Calculated properties

We ran Boltzmann equation in PET-MAD, on a structure that the potential relaxed and DFT didn't on Ba2WO5 (space group Pnma) (temperature: 300) and found that its four-phonon scattering fraction for heat-carrying phonons at room temperature (BTE, MLIP) is 7.0 %, its thermal-conductivity-weighted median phonon mean free path at room temperature from the BTE with a machine-learning interatomic potential is 6.1 nm, its aa component of the lattice thermal conductivity tensor at room temperature (phonon Boltzmann equation, ML interatomic potential) is 1.48 W/m-K, its lattice thermal conductivity along the b axis at room temperature from the Boltzmann transport equation with a machine-learning potential is 2.36 W/m-K and its lattice thermal conductivity along the c axis at room temperature (BTE, MLIP) is 1.25 W/m-K.